Simulation summary

| Compound | Space group | Case | Method | Remark | Result |
|---|---|---|---|---|---|
| Cs2Hg3Se4 | C2/m | - | DFT (PBEsol) | - | lattice constant a 13.74 Å; lattice constant b 14.48 Å; lattice constant c 6.523 Å |
| Mn2CoAl2B2 | Cmmm | Ni substituting for Co, 1 in 5 | DFT (PBEsol) | - | lattice constant a 2.847 Å; lattice constant b 16.75 Å; lattice constant c 2.812 Å; mean distance from the doped site to its 8 nearest neighbours 2.447 Å; change in volume per atom 0.351 % |
| In5AlSb6 | P-4m2 | - | HSE06 hybrid DFT | - | lattice constant a 4.609 Å; lattice constant c 19.25 Å |
| ThCr2Si2-type NpCo2Si2 | - | germanium substituting for silicon, site fraction 1/10 | DFT (PBEsol) | not the ground state | lattice constant a 3.815 Å; lattice constant c 9.751 Å; mean distance from the doped site to its 5 nearest neighbours 2.347 Å; change in volume per atom 0.797 % |
| Co21B6Ge2 | Fm-3m | platinum substituting for cobalt (next to 12 Co), site fraction 1/21 | DFT (PBEsol) | - | lattice constant a 10.36 Å; mean distance from the doped site to its 12 nearest neighbours 2.501 Å; change in volume per atom 1.591 % |
| CuAl5 | P-3m1 | manganese substituting for copper, site fraction 1/4 | r2SCAN meta-GGA | - | lattice constant a 2.807 Å; lattice constant c 13.29 Å; mean distance from the doped site to its 12 nearest neighbours 2.707 Å; change in volume per atom 0.424 % |
| ZrNiB4 | Cmmm | platinum substituting for nickel, site fraction 1/4 | r2SCAN meta-GGA | - | lattice constant a 7.176 Å; lattice constant b 9.164 Å; lattice constant c 3.332 Å; mean distance from the doped site to its 10 nearest neighbours 2.304 Å; change in volume per atom 3.002 % |
| In2S3 | R-3c | Se substituting for In, 6.25% Se | DFT (PBEsol) | - | lattice constant a 6.577 Å; lattice constant c 17.65 Å; mean distance from the doped site to its 6 nearest neighbours 2.583 Å; change in volume per atom 0.361 % |
| L12 Ni3Fe | - | hafnium substituting for nickel, site fraction 1/24 | DFT (PBEsol) | - | lattice constant a 3.521 Å; mean distance from the doped site to its 12 nearest neighbours 2.571 Å; change in volume per atom 2.761 % |
| Ag7Al3 | P1 | - | r2SCAN meta-GGA | - | lattice constant a 3.991 Å; lattice constant b 4.075 Å; lattice constant c 10.41 Å |
| Ba2WO3F4 | Cc | hydrogen substituting for oxygen (site 2 of 3), site fraction 1/12 | HSE06 hybrid DFT | - | lattice constant a 11.54 Å; lattice constant b 9.509 Å; lattice constant c 7.214 Å; mean distance from the doped site to its nearest neighbour 1.762 Å; change in volume per atom 0.126 % |
| rock-salt CdO | - | lutetium substituting for cadmium, with 6.25% lutetium | r2SCAN meta-GGA | - | lattice constant a 4.740 Å; mean distance from the doped site to its 6 nearest neighbours 2.269 Å; change in volume per atom 0.984 % |